Computed values

Compound, Space group, Case, Functional, Remark, Result
Mg3SeS2, "Immm, no. 71", "(103) slab, Mg3SeS2-terminated, with Mg3SeS2 beneath, from the bulk band edges", hybrid DFT (HSE06), -, conduction band minimum below the vacuum level 2.41 eV
α-quartz SiO2, "P3_221, no. 154", Ga substituting for Si neighboring C substituting for O, hybrid DFT (HSE06), C_O–Ga_Si(-3) may not be converged; C_O–Ga_Si can rearrange into a lower defect, ε(2-/3-) − Ev 6.39 eV; Ec − ε(2-/3-) 1.40 eV
Ba3Cu2O5, Immm, "(112) surface, ending in BaO over Cu and, on the other side, ending in Cu over O", DFT (r2SCAN), -, γ_avg 0.75 J/m²; E − E_VBM of occupied surface states 0.33 eV; E_CBM − ESS (lowest unoccupied surface state) 0.16 eV; average isotropic surface stress (positive = tensile) 0.2 N/m
W3Mo, Fm-3m, "Mo and W on each other's sites, charge: 0", DFT (r2SCAN), -, formation energy of a pair of neighbouring anti-site defects 0.01 eV
H-phase Ti2AlN, -, dilute Ag impurity, DFT (r2SCAN), it replaces Al; with a chemical potential of -0.78 eV for the replaced atom, ΔH_sol (elemental solute reference) 0.46 eV
chalcopyrite CuInS2, "I-42d, no. 122", "Sn substituting for In, Δμ at the growth limit of lowest defect ΔHf", r²SCAN with HSE06 band edges, -, formation energy at the VBM for charge state +1 -0.31 eV; formation energy at the VBM for charge state 0 0.83 eV; formation energy at the VBM for charge state -1 2.25 eV
C4H4CaO6, C2/c, "Cl on O's site, site 8f at 0.1 0.46 0.8, in equilibrium with the phases into which the crystal would decompose", r²SCAN+rVV10 with HSE06 band edges, -, defect formation energy E^f for a mid-gap Fermi level 2.42 eV
CdI2-type ZrSe2, -, H in an interstitial position, hybrid DFT (HSE06), further charges may be stable, ε(+/-) − Ev 0.86 eV; Ec − ε(+/-) 0.11 eV
BaSrMgSi2O7, "P2_1, no. 4", "N substituting for O, Wyckoff position 2a at (0.35, 0.33, 0.74), chemical potentials most favourable to the defect", r²SCAN with HSE06 band edges, -, formation energy at the VBM for charge state +1 1.25 eV; formation energy at the VBM for charge state 0 2.30 eV; formation energy at the VBM for charge state -1 4.87 eV
Dy2O3, Ia-3, interstitial Ru, DD-RSH-CAM, further charges may be stable, "spectral width of the emission at room temperature (e⁻ capture, initial q = +3) 0.64 eV"
D8m Mo5Si3, -, dilute P impurity, DFT (r2SCAN), it replaces Si, solution energy E_sol at solute saturation 0.52 eV; change in volume on solute incorporation -1.4 Å³ per solute atom
SrSnTeO6, "P312, no. 149", antisite Sn on the Sr sublattice, hybrid DFT (HSE06), further charges may be stable, ε(2+/0) − Ev 2.01 eV; Ec − ε(2+/0) 2.58 eV
Zr5BN4, "I4/m, no. 87", "(100) slab, ZrN-terminated, with ZrB beneath", DFT (r2SCAN), -, workfunction 2.78 eV
RbBaPS4, "Pnma, no. 62", "(101) slab, Rb-terminated, with 2 S beneath", r²SCAN+rVV10, -, E − E_VBM of occupied surface states 0.38 eV; direction-averaged surface stress (tensile positive) 0.0 N/m
Ag2Ga2Se3S, "C2, no. 5", "vacancy on the Se sublattice, 4c site (0.24, 0.24, 0.27)", r²SCAN with HSE06 band edges, -, ε(2+/0) − Ev 0.54 eV; Ec − ε(2+/0) 1.10 eV; acceptor ionization energy (0/-) 1.30 eV; Ec − ε(0/-) 0.34 eV
La5Si3N9, "Cmce, no. 64", "(110) slab, terminated by a half-occupied layer of La4N4, with La beneath, from the bulk band edges", DFT (r2SCAN), -, E_vac − E_VBM 2.96 eV